Calculations on a PtCuAl2(001) slab (#4) (film 4.8 angstroms in thickness) with AM05 (remark: doubtful: it includes the strain energy of another functional's geometry) yield a surface energy σ of 1.44 J m⁻².
Calculations on CoPdNi (#107) with PBEsol yield a lowest zone-centre optic mode frequency (negative when imaginary) of 148.0 cm⁻¹.
Calculations on Ca3Au3PSb2 (#174) with PET-OMat-S (machine-learned potential) yield a shear modulus (VRH average) of 18.96 GPa, a modulus of elasticity (Hill average) of 51.33 GPa, a C11 of 76.74 GPa, a C12 of 47.99 GPa, a C13 of 47.05 GPa and a C33 of 89.00 GPa.
With MACE-MPA-0 (machine-learned potential), we obtain for a Si2CGe(11-20) slab (#160) (film 10.0 angstroms in thickness) a surface energy σ of 0.62 J m⁻².
Calculations on a Li4AlTaO6(010) slab (#38) (film 10.3 angstroms in thickness) with PBEsol yield a surface energy σ of 0.51 J m⁻².
With r²SCAN, we obtain for a free-standing 2D crystal of Mo4S6TeSe (remark: doubtful) an electron affinity (EA) of 4.37 eV.
Calculations on CoPd (#12) with PBEsol yield a volume of 12.7 A^3/atom.
Calculations on a free-standing 2D crystal of SnGeS2Se2 with PBE (remark: doubtful) yield an electron affinity (EA) of 5.41 eV.